{"formula": "amorphous Sn-Ga-Si-O (cation ratio Sn:Ga:Si = 77:13:10)", "xc": "r2SCAN with HSE06's shift", "remark": "a learned potential made the glass", "calculated band gap energy by the Tauc method [eV]": 2.47, "real part of the refractive index at 633 nm": 2.021}
{"formula": "amorphous Ta61Hf39 oxide", "xc": "r2SCAN with HSE06's shift", "remark": "a learned potential made the glass", "calculated band gap energy by the Tauc method [eV]": 4.69, "real part of the refractive index at 633 nm": 2.060}
{"formula": "amorphous Si37As28Sb5Se30", "xc": "r2SCAN with HSE06's shift", "remark": "a learned potential made the glass; this method failed a lab check: Tauc gap, between like materials", "calculated band gap energy by the Tauc method [eV]": 1.39}
{"formula": "amorphous Si62Mg18Al12Sr8 oxynitride with 18% N", "xc": "r2SCAN with HSE06's shift", "remark": "a learned potential made the glass", "calculated band gap energy by the Tauc method [eV]": 5.69, "real part of the refractive index at 633 nm": 1.648}
{"formula": "amorphous Si₂₁.₈Ca₂₀.₁O₄₇.₁N₁₁", "xc": "r2SCAN with HSE06's shift", "remark": "a learned potential made the glass", "calculated band gap energy by the Tauc method [eV]": 5.10, "real part of the refractive index at 633 nm": 1.728}
{"formula": "amorphous Hf-Zr-Lu-O (cation ratio Hf:Zr:Lu = 79:11:10)", "xc": "r2SCAN with HSE06's shift", "remark": "a learned potential made the glass", "calculated band gap energy by the Tauc method [eV]": 5.37, "real part of the refractive index at 633 nm": 2.108}
{"formula": "amorphous Ta-Sc-O (cation ratio Ta:Sc = 87:13)", "xc": "r2SCAN with HSE06's shift", "remark": "a learned potential made the glass", "calculated band gap energy by the Tauc method [eV]": 4.71, "real part of the refractive index at 633 nm": 2.066}
{"formula": "amorphous zirconium titanium lanthanum oxide (Zr₀.₃₉Ti₀.₃₂La₀.₂₉O₁.₈₅₅)", "xc": "r2SCAN with HSE06's shift", "remark": "a learned potential made the glass", "calculated band gap energy by the Tauc method [eV]": 4.49, "real part of the refractive index at 633 nm": 2.184}
{"formula": "amorphous Ta52Y37Si11 oxide", "xc": "r2SCAN with HSE06's shift", "remark": "a learned potential made the glass", "calculated band gap energy by the Tauc method [eV]": 5.02, "real part of the refractive index at 633 nm": 2.003}
{"formula": "amorphous S-Sb-Ge (26 at.% Sb and 18 at.% Ge, balance S)", "xc": "r2SCAN with HSE06's shift", "remark": "a learned potential made the glass; this method failed a lab check: Tauc gap, between like materials", "calculated band gap energy by the Tauc method [eV]": 1.43}
{"formula": "amorphous As19Ge6S75", "xc": "r2SCAN with HSE06's shift", "remark": "a learned potential made the glass; this method failed a lab check: Tauc gap, between like materials", "calculated band gap energy by the Tauc method [eV]": 2.28}
{"formula": "amorphous silicon sodium oxide (Si₀.₆₅Na₀.₃₅O₁.₄₇₅)", "xc": "r2SCAN with HSE06's shift", "remark": "a learned potential made the glass", "calculated band gap energy by the Tauc method [eV]": 5.82, "real part of the refractive index at 633 nm": 1.490}
{"formula": "amorphous Te-Ge-Ga (36 at.% Ge and 22 at.% Ga, balance Te)", "xc": "r2SCAN with HSE06's shift", "remark": "a learned potential made the glass; this method failed a lab check: Tauc gap, between like materials", "calculated band gap energy by the Tauc method [eV]": 0.714}
{"formula": "amorphous niobium titanium oxide (Nb₀.₆₃Ti₀.₃₇O₂.₃₁₅)", "xc": "r2SCAN with HSE06's shift", "remark": "a learned potential made the glass", "calculated band gap energy by the Tauc method [eV]": 4.11, "real part of the refractive index at 633 nm": 2.257}
{"formula": "amorphous yttrium hafnium zirconium oxide (Y₀.₃₉Hf₀.₃₁Zr₀.₃O₁.₈₀₅)", "xc": "r2SCAN with HSE06's shift", "remark": "a learned potential made the glass", "calculated band gap energy by the Tauc method [eV]": 5.39, "real part of the refractive index at 633 nm": 2.083}
{"formula": "amorphous Se-Ge-In (38 at.% Ge and 5 at.% In, balance Se)", "xc": "r2SCAN with HSE06's shift", "remark": "a learned potential made the glass; this method failed a lab check: Tauc gap, between like materials", "calculated band gap energy by the Tauc method [eV]": 1.21}
{"formula": "amorphous aluminum lanthanum hafnium oxide (Al₀.₄₆La₀.₃₆Hf₀.₁₈O₁.₅₉)", "xc": "r2SCAN with HSE06's shift", "remark": "a learned potential made the glass", "calculated band gap energy by the Tauc method [eV]": 5.74, "real part of the refractive index at 633 nm": 1.900}
{"formula": "amorphous S-Ge-Se (34 at.% Ge and 23 at.% Se, balance S)", "xc": "r2SCAN with HSE06's shift", "remark": "a learned potential made the glass; this method failed a lab check: Tauc gap, between like materials", "calculated band gap energy by the Tauc method [eV]": 1.91}
{"formula": "amorphous Hf₁₆Sc₁₁.₇Zr₈.₇O₅₆.₆N₇", "xc": "r2SCAN with HSE06's shift", "remark": "a learned potential made the glass", "calculated band gap energy by the Tauc method [eV]": 4.23, "real part of the refractive index at 633 nm": 2.226}
{"formula": "amorphous (Hf₀.₇₁Ti₀.₂₉)O₂", "xc": "r2SCAN with HSE06's shift", "remark": "a learned potential made the glass", "calculated band gap energy by the Tauc method [eV]": 4.30, "real part of the refractive index at 633 nm": 2.182}
{"formula": "amorphous Sn58Mg20In16W6 oxide", "xc": "r2SCAN with HSE06's shift", "remark": "a learned potential made the glass", "calculated band gap energy by the Tauc method [eV]": 2.95, "real part of the refractive index at 633 nm": 2.013}
{"formula": "amorphous Si-Se-Ge (33 at.% Se and 17 at.% Ge, balance Si)", "xc": "r2SCAN with HSE06's shift", "remark": "a learned potential made the glass; this method failed a lab check: Tauc gap, between like materials", "calculated band gap energy by the Tauc method [eV]": 1.30}
{"formula": "amorphous HZO (Zr:Hf = 66:34)", "xc": "r2SCAN with HSE06's shift", "remark": "a learned potential made the glass", "calculated band gap energy by the Tauc method [eV]": 5.13, "real part of the refractive index at 633 nm": 2.175}
{"formula": "amorphous aluminum germanium oxide (Al₀.₅₄Ge₀.₄₆O₁.₇₃)", "xc": "r2SCAN with HSE06's shift", "remark": "a learned potential made the glass", "calculated band gap energy by the Tauc method [eV]": 4.54, "real part of the refractive index at 633 nm": 1.716}
{"formula": "amorphous Te-As (31 at.% As, balance Te)", "xc": "r2SCAN with HSE06's shift", "remark": "a learned potential made the glass; this method failed a lab check: Tauc gap, between like materials", "calculated band gap energy by the Tauc method [eV]": 0.695}
{"formula": "amorphous tantalum strontium oxide (Ta₀.₆₁Sr₀.₃₉O₁.₉₁₅)", "xc": "r2SCAN with HSE06's shift", "remark": "a learned potential made the glass", "calculated band gap energy by the Tauc method [eV]": 5.05, "real part of the refractive index at 633 nm": 1.929}
{"formula": "amorphous Hf₂₇.₈Zr₃.₂Si₂.₉Al₂.₂O₄₉.₉N₁₄.₁", "xc": "r2SCAN with HSE06's shift", "remark": "a learned potential made the glass", "calculated band gap energy by the Tauc method [eV]": 4.08, "real part of the refractive index at 633 nm": 2.216}
{"formula": "amorphous Si₂₈.₅Ba₁₃.₂B₂.₂O₂₁.₃N₃₄.₈", "xc": "r2SCAN with HSE06's shift", "remark": "a learned potential made the glass", "calculated band gap energy by the Tauc method [eV]": 4.11, "real part of the refractive index at 633 nm": 1.899}
{"formula": "amorphous Zr94Hf6 oxide", "xc": "r2SCAN with HSE06's shift", "remark": "a learned potential made the glass", "calculated band gap energy by the Tauc method [eV]": 5.00, "real part of the refractive index at 633 nm": 2.207}
{"formula": "amorphous Hf68Y32 oxide", "xc": "r2SCAN with HSE06's shift", "remark": "a learned potential made the glass", "calculated band gap energy by the Tauc method [eV]": 5.43, "real part of the refractive index at 633 nm": 2.055}
{"formula": "amorphous lanthanum hafnium aluminum titanium oxide (La₀.₃₁Hf₀.₂₈Al₀.₂₇Ti₀.₁₄O₁.₇₁)", "xc": "r2SCAN with HSE06's shift", "remark": "a learned potential made the glass", "calculated band gap energy by the Tauc method [eV]": 4.60, "real part of the refractive index at 633 nm": 1.988}
{"formula": "amorphous La41Ti32Hf27 oxide", "xc": "r2SCAN with HSE06's shift", "remark": "a learned potential made the glass", "calculated band gap energy by the Tauc method [eV]": 4.59, "real part of the refractive index at 633 nm": 2.119}